Computed values

- cubic lanthanum palladium selenide LaPd3Se4 (space group Pm-3n): r2SCAN r2SCAN resistivity of a square wire of width 8 nm at 300 K, including any spin-orbit correction 107.6 μΩ·cm, Drude transport lifetime τtr at T = 300 K 10.81 fs, ρph(77 K) from Ziman's formula (r2SCAN, with any SOC correction) 15.89 μΩ·cm, r2SCAN plasma frequency 2.43 eV, d ln ρe-ph/dT at T = 300 K (r2SCAN, SOC-corrected where applicable) 0.346 % per K, ratio of worst-direction to best-direction resistivity in r2SCAN, after any SOC correction 1.00
- cubic aluminum titanium nitride AlTi3N4 (space group Pm-3m): r2SCAN r2SCAN resistivity of a square wire of width 8 nm at 300 K, including any spin-orbit correction 28.3 μΩ·cm, electron Drude lifetime τD at T = 300 K from r2SCAN, with spin–orbit correction if any 5.1 fs, ρph(77 K) from Ziman's formula (r2SCAN, with any SOC correction) 1.99 μΩ·cm, Drude plasma energy at the r2SCAN level, with any correction for the spin-orbit interaction 6.72 eV, temperature coefficient of resistivity (TCR) due to electron-phonon scattering at 300 K 0.417 % per K, ratio of worst-direction to best-direction resistivity in r2SCAN, after any SOC correction 1.00
- tetragonal palladium aluminum phosphide Pd5AlP (space group P4/mmm): r2SCAN r2SCAN resistivity of a square wire of width 8 nm at 300 K, including any spin-orbit correction 44.5 μΩ·cm, electron Drude lifetime τD at T = 300 K from r2SCAN, with spin–orbit correction if any 29.9 fs, ρph(77 K) from Ziman's formula (r2SCAN, with any SOC correction) 2.62 μΩ·cm, Drude plasma energy at the r2SCAN level, with any correction for the spin-orbit interaction 3.32 eV, temperature coefficient of resistivity (TCR) due to electron-phonon scattering at 300 K 0.361 % per K, ratio of worst-direction to best-direction resistivity in r2SCAN, after any SOC correction 1.60
- Ti2SiC MAX phase: r2SCAN r2SCAN resistivity of a square wire of width 8 nm at 300 K, including any spin-orbit correction 26.3 μΩ·cm, Drude transport lifetime τtr at T = 300 K 12.4 fs, ρph(77 K) from Ziman's formula (r2SCAN, with any SOC correction) 1.92 μΩ·cm, r2SCAN plasma frequency 4.74 eV, d ln ρe-ph/dT at T = 300 K (r2SCAN, SOC-corrected where applicable) 0.413 % per K, ratio of worst-direction to best-direction resistivity in r2SCAN, after any SOC correction 1.11
- tetragonal Y-Zr-Ru compound YZr4Ru5 (space group P4/mmm): r2SCAN r2SCAN resistivity of a square wire of width 8 nm at 300 K, including any spin-orbit correction 25.4 μΩ·cm, electron Drude lifetime τD at T = 300 K from r2SCAN, with spin–orbit correction if any 40.5 fs, ρph(77 K) from Ziman's formula (r2SCAN, with any SOC correction) 0.86 μΩ·cm, Drude plasma energy at the r2SCAN level, with any correction for the spin-orbit interaction 4.45 eV, d ln ρe-ph/dT at T = 300 K (r2SCAN, SOC-corrected where applicable) 0.366 % per K, ratio of worst-direction to best-direction resistivity in r2SCAN, after any SOC correction 1.27
- CrB-type YGe: r2SCAN r2SCAN resistivity of a square wire of width 8 nm at 300 K, including any spin-orbit correction 20.3 μΩ·cm, electron Drude lifetime τD at T = 300 K from r2SCAN, with spin–orbit correction if any 11.6 fs, ρph(77 K) from Ziman's formula (r2SCAN, with any SOC correction) 4.37 μΩ·cm, Drude plasma energy at the r2SCAN level, with any correction for the spin-orbit interaction 3.86 eV, d ln ρe-ph/dT at T = 300 K (r2SCAN, SOC-corrected where applicable) 0.360 % per K, ratio of the largest to the smallest principal resistivity 6.70
- InTi3N2 (space group P63/mmc): r2SCAN r2SCAN resistivity of a square wire of width 8 nm at 300 K, including any spin-orbit correction 95.7 μΩ·cm, electron Drude lifetime τD at T = 300 K from r2SCAN, with spin–orbit correction if any 8.0 fs, electron-phonon resistivity at 77 K in the Ziman approximation 5.57 μΩ·cm, Drude plasma energy at the r2SCAN level, with any correction for the spin-orbit interaction 2.82 eV, d ln ρe-ph/dT at T = 300 K (r2SCAN, SOC-corrected where applicable) 0.449 % per K, ratio of worst-direction to best-direction resistivity in r2SCAN, after any SOC correction 1.04
- monoclinic zirconium aluminum germanide Zr2AlGe (space group P21/m): r2SCAN r2SCAN resistivity of a square wire of width 8 nm at 300 K, including any spin-orbit correction 22.0 μΩ·cm, electron Drude lifetime τD at T = 300 K from r2SCAN, with spin–orbit correction if any 16.6 fs, ρph(77 K) from Ziman's formula (r2SCAN, with any SOC correction) 3.09 μΩ·cm, Drude plasma energy at the r2SCAN level, with any correction for the spin-orbit interaction 3.61 eV, d ln ρe-ph/dT at T = 300 K (r2SCAN, SOC-corrected where applicable) 0.374 % per K, ratio of the largest to the smallest principal resistivity 3.35
- orthorhombic Zr-Ni-Zn compound ZrNi2Zn3 (space group Imm2), spin-orbit: if heavy: r2SCAN r2SCAN resistivity of a square wire of width 8 nm at 300 K, including any spin-orbit correction 55.6 μΩ·cm
- NbNi2B2 (space group C2/m), spin-orbit: if heavy: r2SCAN r2SCAN resistivity of a square wire of width 8 nm at 300 K, including any spin-orbit correction 35.3 μΩ·cm
- La5Zr3N8 (space group R-3m): r2SCAN r2SCAN resistivity of a square wire of width 8 nm at 300 K, including any spin-orbit correction 57.5 μΩ·cm, electron Drude lifetime τD at T = 300 K from r2SCAN, with spin–orbit correction if any 6.1 fs, ρph(77 K) from Ziman's formula (r2SCAN, with any SOC correction) 4.38 μΩ·cm, Drude plasma energy at the r2SCAN level, with any correction for the spin-orbit interaction 4.57 eV, temperature coefficient of resistivity (TCR) due to electron-phonon scattering at 300 K 0.404 % per K, ratio of worst-direction to best-direction resistivity in r2SCAN, after any SOC correction 1.14
- cubic nickel gallium germanide NiGaGe (space group F-43m): r2SCAN r2SCAN resistivity of a square wire of width 8 nm at 300 K, including any spin-orbit correction 17.8 μΩ·cm, electron Drude lifetime τD at T = 300 K from r2SCAN, with spin–orbit correction if any 9.3 fs, ρph(77 K) from Ziman's formula (r2SCAN, with any SOC correction) 1.51 μΩ·cm, Drude plasma energy at the r2SCAN level, with any correction for the spin-orbit interaction 7.40 eV, d ln ρe-ph/dT at T = 300 K (r2SCAN, SOC-corrected where applicable) 0.362 % per K, ratio of worst-direction to best-direction resistivity in r2SCAN, after any SOC correction 1.00
- WC-type MoC: r2SCAN r2SCAN resistivity of a square wire of width 8 nm at 300 K, including any spin-orbit correction 22.3 μΩ·cm, electron Drude lifetime τD at T = 300 K from r2SCAN, with spin–orbit correction if any 33.4 fs, ρph(77 K) from Ziman's formula (r2SCAN, with any SOC correction) 0.33 μΩ·cm, Drude plasma energy at the r2SCAN level, with any correction for the spin-orbit interaction 4.17 eV, d ln ρe-ph/dT at T = 300 K (r2SCAN, SOC-corrected where applicable) 0.543 % per K, ratio of worst-direction to best-direction resistivity in r2SCAN, after any SOC correction 1.30
- La2TmSi2 (space group P4/mbm): r2SCAN r2SCAN resistivity of a square wire of width 8 nm at 300 K, including any spin-orbit correction 160.6 μΩ·cm, electron Drude lifetime τD at T = 300 K from r2SCAN, with spin–orbit correction if any 7.1 fs, ρph(77 K) from Ziman's formula (r2SCAN, with any SOC correction) 22.54 μΩ·cm, Drude plasma energy at the r2SCAN level, with any correction for the spin-orbit interaction 2.32 eV, temperature coefficient of resistivity (TCR) due to electron-phonon scattering at 300 K 0.361 % per K, ratio of worst-direction to best-direction resistivity in r2SCAN, after any SOC correction 1.02
- orthorhombic V3SiC (space group Cmcm): r2SCAN r2SCAN resistivity of a square wire of width 8 nm at 300 K, including any spin-orbit correction 33.7 μΩ·cm, electron Drude lifetime τD at T = 300 K from r2SCAN, with spin–orbit correction if any 10.2 fs, ρph(77 K) from Ziman's formula (r2SCAN, with any SOC correction) 4.05 μΩ·cm, Drude plasma energy at the r2SCAN level, with any correction for the spin-orbit interaction 3.12 eV, d ln ρe-ph/dT at T = 300 K (r2SCAN, SOC-corrected where applicable) 0.422 % per K, ratio of worst-direction to best-direction resistivity in r2SCAN, after any SOC correction 2.90
- rhombohedral yttrium zirconium nitride Y5Zr3N8 (space group R-3m): r2SCAN r2SCAN resistivity of a square wire of width 8 nm at 300 K, including any spin-orbit correction 34.0 μΩ·cm, electron Drude lifetime τD at T = 300 K from r2SCAN, with spin–orbit correction if any 10.5 fs, electron-phonon resistivity at 77 K in the Ziman approximation 0.88 μΩ·cm, Drude plasma energy at the r2SCAN level, with any correction for the spin-orbit interaction 5.56 eV, d ln ρe-ph/dT at T = 300 K (r2SCAN, SOC-corrected where applicable) 0.469 % per K, ratio of worst-direction to best-direction resistivity in r2SCAN, after any SOC correction 1.02
- rhombohedral Ti4CN3 (space group R-3m): r2SCAN r2SCAN resistivity of a square wire of width 8 nm at 300 K, including any spin-orbit correction 26.9 μΩ·cm, electron Drude lifetime τD at T = 300 K from r2SCAN, with spin–orbit correction if any 6.7 fs, ρph(77 K) from Ziman's formula (r2SCAN, with any SOC correction) 1.18 μΩ·cm, Drude plasma energy at the r2SCAN level, with any correction for the spin-orbit interaction 6.33 eV, d ln ρe-ph/dT at T = 300 K (r2SCAN, SOC-corrected where applicable) 0.454 % per K, ratio of worst-direction to best-direction resistivity in r2SCAN, after any SOC correction 1.21
- hexagonal Nb2BS (space group P63/mmc): r2SCAN r2SCAN resistivity of a square wire of width 8 nm at 300 K, including any spin-orbit correction 30.6 μΩ·cm, electron Drude lifetime τD at T = 300 K from r2SCAN, with spin–orbit correction if any 10.5 fs, ρph(77 K) from Ziman's formula (r2SCAN, with any SOC correction) 2.07 μΩ·cm, Drude plasma energy at the r2SCAN level, with any correction for the spin-orbit interaction 4.95 eV, d ln ρe-ph/dT at T = 300 K (r2SCAN, SOC-corrected where applicable) 0.401 % per K, ratio of worst-direction to best-direction resistivity in r2SCAN, after any SOC correction 1.43
- CrB-type NbB (space group Cmcm): r2SCAN r2SCAN resistivity of a square wire of width 8 nm at 300 K, including any spin-orbit correction 24.0 μΩ·cm, electron Drude lifetime τD at T = 300 K from r2SCAN, with spin–orbit correction if any 21.0 fs, ρph(77 K) from Ziman's formula (r2SCAN, with any SOC correction) 0.62 μΩ·cm, Drude plasma energy at the r2SCAN level, with any correction for the spin-orbit interaction 4.90 eV, d ln ρe-ph/dT at T = 300 K (r2SCAN, SOC-corrected where applicable) 0.455 % per K, ratio of worst-direction to best-direction resistivity in r2SCAN, after any SOC correction 1.53
- orthorhombic yttrium copper gallium germanide Y2CuGaGe2 (space group Pmm2): r2SCAN r2SCAN resistivity of a square wire of width 8 nm at 300 K, including any spin-orbit correction 47.8 μΩ·cm, electron Drude lifetime τD at T = 300 K from r2SCAN, with spin–orbit correction if any 8.3 fs, ρph(77 K) from Ziman's formula (r2SCAN, with any SOC correction) 7.93 μΩ·cm, r2SCAN plasma frequency 3.75 eV, d ln ρe-ph/dT at T = 300 K (r2SCAN, SOC-corrected where applicable) 0.350 % per K, ratio of worst-direction to best-direction resistivity in r2SCAN, after any SOC correction 1.77
- cubic La-In compound LaIn3 (space group Pm-3m): r2SCAN r2SCAN resistivity of a square wire of width 8 nm at 300 K, including any spin-orbit correction 34.0 μΩ·cm, electron Drude lifetime τD at T = 300 K from r2SCAN, with spin–orbit correction if any 7.6 fs, electron-phonon resistivity at 77 K in the Ziman approximation 3.87 μΩ·cm, Drude plasma energy at the r2SCAN level, with any correction for the spin-orbit interaction 5.95 eV, d ln ρe-ph/dT at T = 300 K (r2SCAN, SOC-corrected where applicable) 0.343 % per K, ratio of worst-direction to best-direction resistivity in r2SCAN, after any SOC correction 1.00
- tetragonal nickel zinc silicide Ni4Zn3Si (space group P4/mmm): r2SCAN r2SCAN resistivity of a square wire of width 8 nm at 300 K, including any spin-orbit correction 22.2 μΩ·cm, Drude transport lifetime τtr at T = 300 K 19.4 fs, ρph(77 K) from Ziman's formula (r2SCAN, with any SOC correction) 1.21 μΩ·cm, r2SCAN plasma frequency 5.48 eV, d ln ρe-ph/dT at T = 300 K (r2SCAN, SOC-corrected where applicable) 0.370 % per K, ratio of worst-direction to best-direction resistivity in r2SCAN, after any SOC correction 1.31
- Nb5Si3 (space group I4/mcm): r2SCAN r2SCAN resistivity of a square wire of width 8 nm at 300 K, including any spin-orbit correction 42.9 μΩ·cm, electron Drude lifetime τD at T = 300 K from r2SCAN, with spin–orbit correction if any 13.8 fs, ρph(77 K) from Ziman's formula (r2SCAN, with any SOC correction) 2.73 μΩ·cm, Drude plasma energy at the r2SCAN level, with any correction for the spin-orbit interaction 3.73 eV, temperature coefficient of resistivity (TCR) due to electron-phonon scattering at 300 K 0.388 % per K, ratio of worst-direction to best-direction resistivity in r2SCAN, after any SOC correction 1.09
- orthorhombic Li-Mg-In compound LiMgIn (space group Cmcm), spin-orbit: if heavy: r2SCAN r2SCAN resistivity of a square wire of width 8 nm at 300 K, including any spin-orbit correction 24.2 μΩ·cm
- rhombohedral Sc-Rh-Al compound Sc3Rh4Al (space group R-3m): r2SCAN r2SCAN resistivity of a square wire of width 8 nm at 300 K, including any spin-orbit correction 60.9 μΩ·cm, electron Drude lifetime τD at T = 300 K from r2SCAN, with spin–orbit correction if any 63.8 fs, ρph(77 K) from Ziman's formula (r2SCAN, with any SOC correction) 1.65 μΩ·cm, Drude plasma energy at the r2SCAN level, with any correction for the spin-orbit interaction 2.51 eV, temperature coefficient of resistivity (TCR) due to electron-phonon scattering at 300 K 0.377 % per K, ratio of worst-direction to best-direction resistivity in r2SCAN, after any SOC correction 1.19
- tetragonal Sc4GeS3 (space group I4/mmm): r2SCAN r2SCAN resistivity of a square wire of width 8 nm at 300 K, including any spin-orbit correction 35.4 μΩ·cm, electron Drude lifetime τD at T = 300 K from r2SCAN, with spin–orbit correction if any 10.6 fs, ρph(77 K) from Ziman's formula (r2SCAN, with any SOC correction) 2.43 μΩ·cm, Drude plasma energy at the r2SCAN level, with any correction for the spin-orbit interaction 4.59 eV, d ln ρe-ph/dT at T = 300 K (r2SCAN, SOC-corrected where applicable) 0.383 % per K, ratio of the largest to the smallest principal resistivity 1.03
- rhombohedral scandium titanium nitride Sc5Ti3N8 (space group R-3m): r2SCAN r2SCAN resistivity of a square wire of width 8 nm at 300 K, including any spin-orbit correction 31.6 μΩ·cm, electron Drude lifetime τD at T = 300 K from r2SCAN, with spin–orbit correction if any 11.6 fs, ρph(77 K) from Ziman's formula (r2SCAN, with any SOC correction) 0.74 μΩ·cm, Drude plasma energy at the r2SCAN level, with any correction for the spin-orbit interaction 5.25 eV, temperature coefficient of resistivity (TCR) due to electron-phonon scattering at 300 K 0.492 % per K, ratio of worst-direction to best-direction resistivity in r2SCAN, after any SOC correction 1.03
- rhombohedral Ti5Ge2C3 (space group R-3m), spin-orbit: if heavy: r2SCAN r2SCAN resistivity of a square wire of width 8 nm at 300 K, including any spin-orbit correction 26.1 μΩ·cm
- orthorhombic lanthanum zinc germanide La3Zn4Ge4 (space group Immm): r2SCAN r2SCAN resistivity of a square wire of width 8 nm at 300 K, including any spin-orbit correction 92.4 μΩ·cm, electron Drude lifetime τD at T = 300 K from r2SCAN, with spin–orbit correction if any 7.3 fs, ρph(77 K) from Ziman's formula (r2SCAN, with any SOC correction) 15.55 μΩ·cm, Drude plasma energy at the r2SCAN level, with any correction for the spin-orbit interaction 2.99 eV, d ln ρe-ph/dT at T = 300 K (r2SCAN, SOC-corrected where applicable) 0.345 % per K, ratio of the largest to the smallest principal resistivity 1.36
- Sr2Zn3Al (space group P-6m2): r2SCAN r2SCAN resistivity of a square wire of width 8 nm at 300 K, including any spin-orbit correction 32.9 μΩ·cm, electron Drude lifetime τD at T = 300 K from r2SCAN, with spin–orbit correction if any 7.0 fs, electron-phonon resistivity at 77 K in the Ziman approximation 5.50 μΩ·cm, Drude plasma energy at the r2SCAN level, with any correction for the spin-orbit interaction 5.05 eV, d ln ρe-ph/dT at T = 300 K (r2SCAN, SOC-corrected where applicable) 0.347 % per K, ratio of worst-direction to best-direction resistivity in r2SCAN, after any SOC correction 1.90
- trigonal calcium yttrium selenide CaY2Se3 (space group P-3m1): r2SCAN r2SCAN resistivity of a square wire of width 8 nm at 300 K, including any spin-orbit correction 72.1 μΩ·cm, electron Drude lifetime τD at T = 300 K from r2SCAN, with spin–orbit correction if any 7.0 fs, electron-phonon resistivity at 77 K in the Ziman approximation 13.73 μΩ·cm, Drude plasma energy at the r2SCAN level, with any correction for the spin-orbit interaction 3.11 eV, d ln ρe-ph/dT at T = 300 K (r2SCAN, SOC-corrected where applicable) 0.349 % per K, ratio of worst-direction to best-direction resistivity in r2SCAN, after any SOC correction 6.38
- Zr2InN (space group P63/mmc): r2SCAN r2SCAN resistivity of a square wire of width 8 nm at 300 K, including any spin-orbit correction 47.8 μΩ·cm, electron Drude lifetime τD at T = 300 K from r2SCAN, with spin–orbit correction if any 11.3 fs, electron-phonon resistivity at 77 K in the Ziman approximation 3.95 μΩ·cm, Drude plasma energy at the r2SCAN level, with any correction for the spin-orbit interaction 3.74 eV, d ln ρe-ph/dT at T = 300 K (r2SCAN, SOC-corrected where applicable) 0.393 % per K, ratio of worst-direction to best-direction resistivity in r2SCAN, after any SOC correction 1.14